Formula & System & Functional & Remark & BE(O 1s) relative to E$_{vac}$ of the surface prior to adsorption (single-line experimental calibration) [eV] & O 1s binding energy shift relative to the substrate peak [eV] & Final-state (screening) contribution to the O 1s binding energy shift from the substrate line [eV] \\
\hline
clean monoclinic HfO$_2$(-111) slab & O atom (in C12H10Co2O6; bonded to C, and to Hf of the surface; O-C 1.17 Å, O-surface Hf 2.55 Å; one of 2 alike) of reacted dicobalt hexacarbonyl tert-butylacetylene (rearranged), surface coverage 0.76 nm⁻² & r2SCAN ΔSCF on r2SCAN+rVV10 geometries & its lab check passed, but had no case like this; other products may be lower; less sure, as electrons probably drifted into a level that the hole pulls down & 538.91 & 3.43 & 0.45 \\